DFT results

Task: estimate the RPBE result for the (111) surface of PtInPb [F-43m].
Answer: adsorption energy of CH3 by RPBE 1.01 eV

Task: estimate the RPBE result for the CuCo$_{3}$Te$_{6}$(0001) surface [P$\bar{3}$1m, No. 162].
Answer: adsorption energy of CH3 by RPBE 0.75 eV